gallium mononitride, -0.75% biaxial strain in the (0001) plane; HSE06@PBE; calculated band gap 3.26 eV; vs measured: unstrained GaN (wurtzite, P63mc): band gap = 3.4 eV (at Γ)
SrCaNb2O6 in Fm-3m, on the lattice of SrCaTi2O6; HSE06; calculated band gap 0.00 eV
GeSi2 in P-3m1, +2.4% uniaxial strain along [1-100], other dimensions held; GW (G0W0 from PBE) (remark: doubtful: the k-points may have missed a band edge, or a crossing of bands); calculated band gap 0.88 eV
GaAl<sub>2</sub>InO<sub>6</sub> in R3, #146, +1.5% shear strain between [1-100] and [0001]; HSE06@PBE; calculated band gap 4.93 eV